We ran PBEsol on HSE06 geometries on a vacancy of C next to interstitial H in 4H-SiC (P63mc) (4H polytype, charge 0, spin 1/2, on the quasi-cubic site of C, about Cs symmetry, nucleus: Si with 4 C at 1.87 to 1.90 Å, 3.02 Å from the atom with the most spin, mean of 2 alike) (remark: the isotropic part lacks core polarization) and found that its isotropic ²⁹Si hyperfine coupling a is -16.0 MHz and its axial ²⁹Si hyperfine coupling b (A∥ = a + 2b) is -1.58 MHz.